O vacancy in the interfacial region of orthorhombic Hf₀.₅Zr₀.₅O₂(100) on amorphous SiO₂, distance from interface 2 into o-Hf₀.₅Zr₀.₅O₂: 1.8 Å, site bonded to 1 hafnium and 2 zirconium atoms by r²SCAN (remark: one site in one model; a metastable level in HSE06; the same calculation in HSE06 missed its lab check) → trap level Et(0/-1) referenced to EV of orthorhombic Hf₀.₅Zr₀.₅O₂ 4.15 eV, trap level Et(-1/-2) referenced to EV of orthorhombic Hf₀.₅Zr₀.₅O₂ 4.10 eV